When a (102)-oriented surface of HfNi (Pnma) (spin polarisation off) is calculated with r2SCAN meta-GGA, the work function is 4.04 eV.

When the (201) surface of TaS3 (P21/m) is calculated with r²SCAN+rVV10, the work function is 5.61 eV.

We ran r2SCAN meta-GGA on the (010) surface of AgTiRuO6 (Cmmm) and found that its work function is 6.74 eV.

When a (001)-oriented surface of TiCuAg2 (P4/nmm) is calculated with r2SCAN meta-GGA, the work function is 4.16 eV.

We ran r2SCAN meta-GGA on a (111)-oriented surface of LaNi2SbP (P4/nmm) (spin polarisation off) and found that its work function is 4.09 eV.

When the (10-12) surface of Sc4SiN3 (P63/mmc) is calculated with r²SCAN+rVV10, the work function is 3.17 eV.

When the (0001) surface of Ta2CdC (R-3m) is calculated with DFT (PBEsol), the work function is 4.46 eV.

When a (010)-oriented surface of Zr6AgAu2 (Fmmm) is calculated with r2SCAN meta-GGA, the work function is 3.83 eV.

When the (110) surface of PdPtIn2 (P4/mmm) is calculated with r2SCAN meta-GGA, the work function is 4.57 eV.

When a (010)-oriented surface of HfTaSnB3 (Cmcm) is calculated with r2SCAN meta-GGA, the work function is 4.98 eV.

We ran r²SCAN+rVV10 on a (110)-oriented surface of LuTaOs2 (Fm-3m) and found that its work function is 4.37 eV.

When a (100)-oriented surface of Fe7N2 (C2221) is calculated with r2SCAN meta-GGA, the work function is 4.23 eV.